Computed values

Sr<sub>3</sub>Mn<sub>2</sub>O<sub>6</sub> in R-3c | r2SCAN+U | F<sub>vib</sub> including zero-point energy at 50 K 56 meV per atom | F<sub>vib</sub> including zero-point energy at 100 K 54 meV per atom | F<sub>vib</sub> including zero-point energy at 200 K 44 meV per atom | F<sub>vib</sub> including zero-point energy at 298 K 26 meV per atom | F<sub>vib</sub> including zero-point energy at 600 K -69 meV per atom | F<sub>vib</sub> including zero-point energy at 1000 K -252 meV per atom